{"compound": "methylated amorphous SiO2 (a model of SiOCH), with 2.8 Si-CH3 and 1.4 OH per nm², carrying the product of O-H* + Ru(acac)2(CO)2 → O-Ru(acac)(CO)2* + Hacac", "system": "H2 adsorbed, 1.45 nm² cell", "method": "transition-state theory on HSE06-D3(BJ)//r²SCAN+rVV10", "remark": "not checked against measurements; one patch of a glass that a learned potential made; the slab may have a lower form", "E_a(molecular desorption, 250 °C) in the Arrhenius rate law [eV]": 0.27, "lg(k_des/s⁻¹), molecular desorption, T = 150 °C": 12.2, "lg(k_des/s⁻¹), molecular desorption, T = 250 °C": 12.9}
{"compound": "bare Ru(0001) surface", "system": "H2O adsorbed on a full inhibitor layer of 2,2,6,6-tetramethyl-3,5-heptanedione (enol) (bound by Hthd → C11H19O2* + ½ H2; 1.9 per nm²), 1.57 nm² cell", "method": "transition-state theory on r²SCAN+rVV10", "remark": "this method missed its lab check on layers' densities and losses; the reference surface relaxed to a lower form", "E_a(molecular desorption, 250 °C) in the Arrhenius rate law [eV]": 1.28, "log₁₀ of the Arrhenius prefactor for desorption of the intact molecule, in s⁻¹, at 250 °C": 16.9, "lg(k_des/s⁻¹), molecular desorption, T = 150 °C": 1.7, "lg(k_des/s⁻¹), molecular desorption, T = 250 °C": 4.6, "lg(k_des/s⁻¹), molecular desorption, T = 350 °C": 6.6, "lg(k_des/s⁻¹), molecular desorption, T = 450 °C": 8.0}